Computed values

- amorphous Ga-Zn oxide (Ga:Zn = 1:5), O atom (bonded to 1 Ga and 2 Zn; to 1 Ga and 3 Zn without the defect; 3.54 Å from the defect) at an O vacancy (charge +2; the missing O was bonded to 4 Zn; nearest metals Zn at 1.6 Å, Zn at 1.9 Å, Zn at 2.2 Å, Zn at 2.5 Å and Zn at 3.1 Å): LAK on r²SCAN geometries (remark: such values missed their lab check; a learned potential made the glass; includes a lasting rearrangement of the glass) quadrupole coupling C_Q of ¹⁷O 3.64 MHz
- amorphous SiO2 with one OH group to six Si (modelled as Si36O75H6), reaction Si-OH + HBr → Si-Br + H2O of one molecule with one Si-OH bond, at one 1.61 Å bond picked as typical, with the attacked Si bonded to 4 O, and the leaving O to 1 H and 1 Si at an angle of 121° to the bond: r²SCAN on r²SCAN+rVV10 geometries (remark: barely checked against measurements; the glass is a bond-switching model; probably about 0.2 eV too low, to judge by coupled cluster on molecules; the highest of 2 saddles; includes a lasting rearrangement of the glass; a higher saddle may lie on the way) transition-state energy (relative to the free gas and the empty glass) 1.31 eV
- non-crystalline In-Zn oxide of metal composition In:Zn = 1:2, O atom (of those within 4 Å) whose 1s level changes most at an O vacancy (charge 0): LAK with a full core hole on r²SCAN geometries (remark: such values missed their lab check; a learned potential made the glass; some sites may ionize in a larger cell; some sites aren't minima in HSE06; some sites include a lasting rearrangement of the glass) shift of the onset of the O K-edge absorption (relative to the same atom without the defect, mean over the 8 sites where it's bonded to 2 In and 2 Zn) -0.32 eV, shift of the onset of the O K-edge absorption (relative to the same atom without the defect, mean over the 3 sites where it's bonded to 1 In and 2 Zn) -0.11 eV, shift of the onset of the O K-edge absorption (relative to the same atom without the defect, mean over the 9 sites where it's bonded to 1 In and 3 Zn) -0.27 eV, shift of the centroid of the O K-edge absorption (relative to the same atom without the defect, mean over 26 sites) 0.01 eV, shift of the centroid of the O K-edge absorption (relative to the same atom without the defect, lowest of 26 sites) -0.23 eV, shift of the centroid of the O K-edge absorption (relative to the same atom without the defect, highest of 26 sites) 0.35 eV
- 4H-CSi, pair made of C-site B and C-site B, 4H polytype, charge 0, on the C site with 4 Si at 1.89 Å, atom: Si with 2 C at 1.84 to 1.85 Å and 2 B at 1.97 to 1.98 Å, 2.0 Å from the defect: r²SCAN Bader charge of Si (ground state) 2.27 e, change in the Bader charge of Si (from the perfect crystal) -0.46 e
- non-crystalline In-Ga oxide of metal composition In:Ga = 1:5, O atom (bonded to 1 In and 2 Ga at 1.87 to 2.16 Å) (the higher in coupling of 2 such), no defects, quench #7: r²SCAN with semicore states (remark: such values missed their lab check; a learned potential made the glass) quadrupole coupling C_Q of ¹⁷O 4.93 MHz
- a parallel bilayer of MgBr2 in AbC AbC stacking, sites lettered from the bottom, anions in capitals: optB86b-vdW (remark: not checked against measurements) valence band maximum relative to the vacuum above -7.444 eV, conduction band minimum relative to the vacuum above -2.834 eV
- reaction Al(CH₃)₂Cl* → Al(CH₃)Cl* + CH₃* on the Al/Ir termination of IrAl(110) precovered by CH₃ at 7.8 per nm², surface cell area 1.02 nm²: rev-vdW-DF2 (remark: this method missed its lab check on clean surfaces' barriers; the barrier may be too high, as the path starts above the reactants' lowest state; a structure isn't fully relaxed; it binds differently on the clean surface; the clean surface's value is doubtful) energy of the transition state less that on the clean surface, both relative to the gas 3.65 eV
- Ge(110) with a monolayer of H (one on each outermost Ge atom), etch step (*Ge)(*GeH)2GeH + NH3(g) → (*GeH)2GeH(NH2) + *GeH (NH3 breaking the Ge-Ge back bond), 1.36 nm² surface cell: HSE06-D3(BJ)//r²SCAN+rVV10 with a ωB97M-V cluster correction (remark: not checked against measurements) adsorption energy before reaction (negative if bound) -0.14 eV, reaction energy (from the separated reactants to the product) 0.85 eV
- monoclinic HfO₂, pair made of Hf-site Sn and Hf-site Ti, charge -1, spin 1/2, about C1 symmetry, nucleus: Ti with 7 O at 2.02 to 2.28 Å, part of the defect and with the most spin: PBEsol on HSE06 geometries (remark: transition-metal guests' couplings missed their lab check; the orbital term is left out, and may be large) axial ⁴⁷Ti hyperfine coupling b (A∥ = a + 2b) -14.9 MHz
- tetragonal Al₂AsSb (P4̄m2), Sb-site Sn, ordered alloy, under the most favorable growth conditions for the defect, Δμ_Sn = 0 eV and Δμ_Sb = -0.48 eV relative to the elemental phases: r²SCAN+rVV10 with HSE06 band edges (remark: not converged with the cell's size; not checked against measurements) formation energy with Fermi level at valence band top (charge +1) 0.92 eV
- non-crystalline SiO₂ with F, in reconstructed form, one impact of a neutral 25 eV Xe atom, normal incidence, aimed 0.1 Å from the highest Si atom, on a line passing 0.89 Å from an F 0.8 Å above the top and 0.10 Å from an Si 0.4 Å below the top, slab at 0 K: r²SCAN (remark: not checked against measurements; one trajectory, not a mean; a learned potential made the glass) lasting energy change (of the relaxed slab and whatever left it, at rest, over the untouched slab and the free projectile) 5.32 eV
- decomposition of surface-bound H₂O₂ to surface-bound OOH and H on Rh(111) with 3.0 coadsorbed PF₃ per nm², surface cell area 1.01 nm²: harmonic transition-state theory on optB88-vdW//rev-vdW-DF2 (remark: the same calculation in rev-vdW-DF2 missed its lab check on clean surfaces' barriers; an adsorbed state may be short-lived; only an estimate, as no saddle converged; further bonds break past the saddle) log10 of the backward rate constant in s⁻¹ (300 °C, per site at unit coverages) 6.4